Simulation summary

K2Bi2PaS6 in C2/m; r2SCAN+rVV10 shifted to the HSE06 gap; n∞: 2.39; high-frequency relative permittivity: 5.69; index of refraction at 589 nm: 2.55; Δn (long-wavelength limit): 0.260; double refraction for 589 nm light: 0.368; absorption threshold for vertical transitions at α = 1 μm⁻¹: 2.24 eV
Na2NpTiS4 in P2/m; r2SCAN shifted to the HSE06 gap; n∞: 3.28; high-frequency relative permittivity: 10.7; index of refraction at 589 nm: 2.22; Δn (long-wavelength limit): 1.743; double refraction for 589 nm light: 1.368; absorption threshold for vertical transitions at α = 1 μm⁻¹: 1.03 eV
C2H10Cl2N2O in P21/c; r2SCAN+rVV10 shifted to the HSE06 gap; n∞: 1.65; high-frequency relative permittivity: 2.71; index of refraction at 589 nm: 1.66; Δn (long-wavelength limit): 0.033; double refraction for 589 nm light: 0.034; Abbe coefficient: 57
SrPb(CN2)Cl2 in Cm; r2SCAN shifted to the HSE06 gap; n∞: 1.98; high-frequency relative permittivity: 3.93; index of refraction at 589 nm: 2.04; Δn (long-wavelength limit): 0.321; double refraction for 589 nm light: 0.364; Abbe coefficient: 22